HSE06 on r2SCAN geometries predicts that an In atom (bonded to 5 O; 3.90 Å from the defect) at an O vacancy holding one H (charge -1; as H on metal; the missing O was bonded to 2 In and 1 Ga; nearest metals Ga at 1.9 Å, In at 2.0 Å, In at 2.2 Å, Zn at 3.3 Å and Zn at 3.4 Å) in low-density a-InGaZnO4 (ρ = 4.75 g/cm³) (remark: such values missed their lab check, which had only other elements; a learned potential made the glass; the structure isn't a minimum in HSE06; metals trap two of the electrons, and in HSE06 such forms are almost never as stable as charge +1) has a quadrupole coupling C_Q of ¹¹⁵In of -264 MHz.